formula & space group & system & measured & theory & remark & IP [eV] \\
\hline
β-RbCrCl3 (110) surface & - & 12.0 Å film & - & LDA & not the ground state & 3.72 \\
cadmium telluride (100) surface & No. 59 & 11.5 Å film & CdTe (F-43m): ionisation energy = 5.8 eV & r²SCAN & - & 5.69 \\
FrRuF6 (11-20) surface & No. 166 & 4.1 Å film & - & HISS & - & 10.37 \\
calcium hexafluorotitanate (001) surface & No. 225 & 16.5 Å film & - & LDA & - & 9.52 \\